Within PBEsol, the (10-11) surface of MgBe2N2 (space group P-3m1) (13.6 Å film) is found to have a surface energy γ of 1.2 J/m².

the (100) Hf5C4N surface (space group I4/m) (t_film = 10.9 Å) was studied in HSE06 (remark: doubtful: it includes the strain energy of another functional's geometry), where its surface energy γ equals 2.4 J/m².

Within r2SCAN+D3(BJ)-ATM+SOC, the (001) VNb2C2 surface (space group C2/m) (t_film = 11.0 Å) is found to have a surface energy γ of 3.0 J/m².

the (110) Al3Rh2Nb surface (space group P4/mmm) (t_film = 8.3 Å) was studied in r2SCAN, where its surface energy γ equals 2.0 J/m².

The (100) surface of Na2InGaSe4 (space group I-4) (16.8 Å film) was studied in HSE06, where its surface energy γ equals 0.4 J/m².

the (010) ZnHgSSe surface (space group Pm) (t_film = 10.1 Å) was studied in PBEsol, where its surface energy γ equals 0.2 J/m².

Within PBEsol, the (100) SnPt5 surface (space group C2/m) (t_film = 12.5 Å) is found to have a surface energy γ of 2.0 J/m².

The (001) surface of Cs2S (space group Pnma) (15.4 Å film) was studied in r2SCAN, where its surface energy γ equals 0.2 J/m².

Within PBEsol, the (100) BiVO3 surface (space group Pnma) (t_film = 5.6 Å) is found to have a surface energy γ of 0.7 J/m².

The (11-20) surface of GdZnPO (space group R-3m) (9.7 Å film) was studied in r2SCAN, where its surface energy γ equals 1.1 J/m².

Within r2SCAN+rVV10, the (110) surface of Zr5C2N3 (space group I4/mmm) (9.2 Å film) is found to have a surface energy γ of 1.8 J/m².

The (110) surface of Y4AgIn (space group P4/mmm) (7.5 Å film) was studied in PBEsol, where its surface energy γ equals 1.0 J/m².